Computed values

RbAuTe (Cmcm) was studied in HSEsol, where its calculated energy band gap equals 2.5 eV.
Zn$_{2}$SiS$_{4}$ (I$\bar{4}$2m) was studied in HSE06, where its calculated energy band gap equals 4.2 eV.